c-boron nitride, Co substitutional on B, charge +1, spin 1/2, about Cs symmetry, nucleus: B with 4 N at 1.55 to 1.56 Å, 2.65 Å from the atom with the most spin, mean of 2 alike / PBEsol on HSE06 geometries / a_iso(¹¹B) 5.09 MHz / ¹¹B anisotropic hyperfine constant b (A∥ = a + 2b) 1.26 MHz / ¹¹B nuclear quadrupole coupling eQV_zz/h 0.33 MHz / N↑ − N↓ in the atom's Voronoi cell 0.007 electrons